With r2SCAN, we obtain for the (110) surface of Pr₃Tl₅ in Cmcm, #63 (terminated by Tl over Tl and 2 Pr) a specific surface energy of 0.83 J m-2.
Calculations on the (10-10) surface of LaSiO3F in P-62c (ending in 2 O over 2 La) with r2SCAN yield a specific surface energy of 0.97 J m-2.
With r2SCAN, we obtain for the (010) surface of CdP₂ in Pna2₁, #33 (terminated by P over Cd) a specific surface energy of 0.87 J m-2.
Calculations on the (110) surface of Hf₂N in Pnnm, #58 (terminated by Hf over Hf and 2 N) with r2SCAN yield a specific surface energy of 2.40 J m-2.
Calculations on the (11-1) surface of beta-SbO₂ in C2/c, #15 (terminated by O (out of SbO) over Sb (out of SbO) and O) with r2SCAN yield a specific surface energy of 0.70 J m-2.
With r2SCAN, we obtain for the (101) surface of marcasite-type CrSb₂ (terminated by Sb over Cr) a specific surface energy of 0.66 J m-2.
With r2SCAN, we obtain for the (103) surface of Ca4P2O in I4/mmm (ending in half a plane of Ca over P) a specific surface energy of 0.95 J m-2.
Calculations on the (101) surface of Ba₂Nd₂Cu₂Ti₂O₁₁ in P4/mmm, #123 (terminated by a half-occupied layer of Nd over CuO₂) with r2SCAN yield a specific surface energy of 1.19 J m-2.
Calculations on the (100) surface of CsCl-type HoRh (terminated by a half-occupied layer of Rh over Ho) with r2SCAN yield a specific surface energy of 1.75 J m-2.
Calculations on the (001) surface of stannite Cu₂CdGeS₄ (terminated by a half-occupied layer of Cu over 2 S) with r2SCAN yield a specific surface energy of 0.38 J m-2.
With r²SCAN+rVV10, we obtain for the (110) surface of PbLa₃I₃ in I4₁32, #214 (terminated by a half-occupied layer of La₂I₄ over PbLa₃I₃) a specific surface energy of 0.51 J m-2.
With r²SCAN+rVV10, we obtain for the (100) surface of rock salt LaAs (terminated by LaAs over LaAs) a specific surface energy of 0.77 J m-2.
With r2SCAN, we obtain for the (011) surface of epsilon-Cu₃Sb (terminated by Cu over Cu and Cu) a specific surface energy of 0.57 J m-2.
Calculations on the (011) surface of Ca₂Pt₂Ag in Immm, #71 (terminated by a half-occupied layer of Ag over Pt) with r2SCAN yield a specific surface energy of 1.05 J m-2.
Calculations on the (0001) surface of InSiSe₃ in P-31m, #162 (terminated by 3 Se over Si) with r²SCAN+rVV10 yield a specific surface energy of 0.14 J m-2.
Calculations on the (101) surface of CaPt₂Al₂ in I4/mmm, #139 (terminated by a half-occupied layer of Ca over Al) with r2SCAN yield a specific surface energy of 1.33 J m-2.
Calculations on the (100) surface of Gd2GeO5 in P21/c (ending in 2 O over Gd) with r2SCAN yield a specific surface energy of 0.64 J m-2.
Calculations on the (010) surface of Ni₄Au₂Si₇ in C2/m, #12 (terminated by Ni₄Au₂Si₇ over Ni₄Au₂Si₇) with r2SCAN yield a specific surface energy of 1.47 J m-2.
With r2SCAN, we obtain for the (101) surface of CePdSb₂ in P4/nmm, #129 (terminated by Sb over PdSb) a specific surface energy of 0.79 J m-2.
With r2SCAN, we obtain for the (102) surface of Sr₄AlNbO₈ in P2₁/c, #14 (terminated by O over Nb) a specific surface energy of 0.86 J m-2.
Calculations on the (100) surface of KAgSe in P4/nmm, #129 (terminated by KAgSe over KAgSe) with r²SCAN+rVV10 yield a specific surface energy of 0.52 J m-2.
With r2SCAN, we obtain for the (110) surface of Pt₃V₂S₈ in Pbam, #55 (terminated by Pt over S, S and V) a specific surface energy of 0.27 J m-2.
With r2SCAN, we obtain for the (100) surface of Ca2Pd6Ge in C2/m (ending in CaPd2 over Pd) a specific surface energy of 1.23 J m-2.
With r2SCAN, we obtain for the (101) surface of SrMnSbF in P4/nmm (ending in Sr over MnF) a specific surface energy of 0.70 J m-2.
Calculations on the (110) surface of SrCaSn₂O₆ in Pmn2₁, #31 (terminated by Sr (out of SrO) over O, O (out of SrO) and O) with r2SCAN yield a specific surface energy of 1.60 J m-2.
With r2SCAN, we obtain for the (100) surface of YRhSi in Pnma, #62 (terminated by a half-occupied layer of Y over Rh) a specific surface energy of 1.75 J m-2.
Calculations on the (130) surface of SrLaCuSe₃ in Cmcm, #63 (terminated by Cu over SrSe) with r²SCAN+rVV10 yield a specific surface energy of 0.60 J m-2.
With r²SCAN+U, we obtain for the (110) surface of Ba₂VO(PO₄)₂ in C2/c, #15 (terminated by O over O and BaO) a specific surface energy of 0.63 J m-2.
Calculations on the (001) surface of NaAlF₄ in Cmcm, #63 (terminated by a half-occupied layer of F over NaAlF) with r2SCAN yield a specific surface energy of 0.71 J m-2.
With r2SCAN, we obtain for the (001) surface of ThCr2Si2-type PrCo₂P₂ (terminated by a half-occupied layer of Pr over P) a specific surface energy of 1.25 J m-2.
Calculations on the (110) surface of Sb₂O₃ in Pccn, #56 (terminated by Sb over O) with r2SCAN yield a specific surface energy of 0.12 J m-2.
Calculations on the (331) surface of antifluorite K₂Te (terminated by K over Te) with r²SCAN+rVV10 yield a specific surface energy of 0.27 J m-2.